Calculated properties

TaNb3Ru4 in Cmmm was studied in PET-MAD-S 1.6 (machine-learned potential), where its average volume per atom equals 15.9 Å³ per atom.
Within GGA-PBEsol, ScInAlN3 in Cm is found to have an average volume per atom of 10.8 Å³ per atom.
Within rev-vdW-DF2, a 2D sheet of BN in P-6m2 (4L) is found to have an average nearest-neighbor distance of 1.450 Å, a thickness d from the bottommost to the topmost atom of 9.839 Å and an average interlayer spacing of 3.280 Å.
Within revPBE, the (110) surface of zinc-blende GaP in F-43m (13.6 Å film) is found to have an ionization potential of 5.29 eV. When it is measured, the ionisation energy is 5.98 eV (single crystal, (110) face, 1x1 surface).
Within rev-vdW-DF2, Hf2ZrSiO8 in I-4 is found to have a calculated band gap of 4.25 eV.
Within GGA-PBEsol, a (001) film of ScS (about 8 Å thick, with Sn for the outermost Sc) is found to have a work function of 3.65 eV.
Within GGA-PBE, the Cl_S defect (site 3 of 4) in W2NbS4Se2 in Cm (doped with 25% chlorine) (remark: doubtful: the average over energy may be far from the value at the Fermi level itself, and can even change the other way) is found to have a density of states within about 0.4 eV of the Fermi energy of 0.025 states/eV per atom.
The neutral Li_i defect in InGa2AlS6 in R3 (30-atom cell, μ_i = μ_i(pure element)) was studied in MACE-MPA-0 (machine-learned potential), where its formation energy E_f equals -1.88 eV.
A 2D sheet of gray As (2L) was studied in PBE+D3(BJ), where its ionization potential equals 4.18 eV.
Sn substituting for Sb (7-fold site) in Mo3Sb7 in Im-3m (1 in 28) was studied in LDA (remark: doubtful), where its density of states within about 0.4 eV of the Fermi energy equals 0.744 states/eV per atom.
Within GGA-PBEsol, SnSi in I-4m2 is found to have a density of states within about 0.4 eV of the Fermi energy of 0.384 states/eV per atom, an orientationally averaged unscreened plasma frequency of 9.384 eV, a ħω_p,ab of 9.493 eV, a Drude plasma energy ħω_p along the c axis of 9.162 eV, a bulk resistivity × MFP, directional mean of 7.701 10⁻¹⁶ Ω m² and a product of resistivity and electron mean free path in the ab plane of 7.590 10⁻¹⁶ Ω m².
Within PBE+D3(BJ), a 2D sheet of TiSn2Se6 in C2/m (2L) is found to have a cleavage energy E_cl of 0.42 J/m².